Computed values

compound & space group & system & theory & remark & result \\
\hline
monoclinic ZrO2 & P21/c, #14 & pair made of germanium substituting for zirconium and carbon substituting for oxygen, charge -1, spin 1/2, on the O site with 4 Zr at a mean 2.21 Å, about C1 symmetry, nucleus: Zr with 6 O at 2.07 to 2.29 Å and 1 C at 2.50 Å, 2.5 Å from the atom with the most spin & HSE06 & this charge is never the stable one & CQ(⁹¹Zr) -27.2 MHz; η_EFG 0.13; net spin within the atom's Voronoi cell 0.012 electrons; s-orbital spin population in the atom's PAW sphere 0.001 electrons; p-orbital spin population in the atom's PAW sphere 0.001 electrons; Nd↑ − Nd↓ in the atom's PAW sphere 0.004 electrons \\
bare anatase TiO2(001) & - & etch step *TiCl + HCl(g) → *TiCl-Cl + H (on 1 O) (HCl splitting its H-Cl bond; once the site has reacted with 1 HCl), 1.28 nm² cell & RPBE//r2SCAN+rVV10 & not checked against measurements; a barrierless path may exist; a higher saddle may lie on the way; other bonds change too; the product isn't quite the equation's; the saddle covers only a later part of the step; the saddle covers only part of the step; the surface is metastable, as it has a lower form & energy barrier for the back reaction 0.58 eV \\
wurtzite ZnO & - & pair made of lithium substituting for zinc and copper substituting for zinc, charge -1, spin 1/2, about Cs symmetry, nucleus: Zn with 4 O at 1.95 to 1.98 Å, 3.25 Å from the atom with the most spin & PBEsol on HSE06 geometries & the isotropic part lacks core polarization & a_iso(⁶⁷Zn) 1.47 MHz; ⁶⁷Zn anisotropic hyperfine constant b (A∥ = a + 2b) 0.69 MHz \\
protolytic elimination of HBr from MoO2(CH3O)Br + CH3OH to form MoO2(CH3O)2 in the gas phase & - & - & PW6B95-D3(BJ)//ωB97X-D3(BJ) & the same calculation in ωB97M-V missed its lab check on activation energies & enthalpy of the singlet transition state relative to the separated reactants at 298 K 28.8 kJ/mol \\